First-principles data

According to PBEsol on HSE06 geometries, Mn on Ga's site next to interstitial H in wurtzite GaN in P63mc (charge +1, spin 2, about Cs symmetry, nucleus: Ga with 4 N at 1.94 to 1.97 Å, 3.34 Å from the atom with the most spin, mean of 2 alike) has a quadrupole coupling eQVzz/h of ⁶⁹Ga of 6.92 MHz and a net spin on the atom (in its Voronoi cell) of 0.013 electrons.